DFT results

[HSE06 ΔSCF on r2SCAN+rVV10 geometries] bare a-InGaZnO4, surface Zn atom (bonded to 3 O, and to O of the adsorbate; 1.7 Å below the adsorbate-free surface's top heavy atom) beside intact adsorbed RuO4, coverage 0.86 per nm² (remark: its lab check passed, but had no case like this; one small patch, and a learned potential made the glass): core-level Zn 2p3/2 binding-energy shift (relative to the substrate's own line) = 0.63 eV